We ran rev-vdW-DF2 on the band of the Si-O stretch of OH bonded to Si (the higher in wavenumber of 2 such; one mode per cell) at the reacting site before the step Al-O-H* + Hf(NMe2)4 → Al-O-Hf(NMe2)3* + HNMe2 (earlier: AlMe3 monomer binds at O-H and loses Me as CH4, then H2O replaces the grafted group's Me with OH, releasing CH4 (twice)) on α-cristobalite SiO2(101) slab bearing 4.9 single silanols (≡Si-OH) per square nanometer of surface (in-plane cell area of 1.6 nm²) (remark: not checked against measurements) and found that its IIR per cell (E ⊥ surface) is 79 km/mol.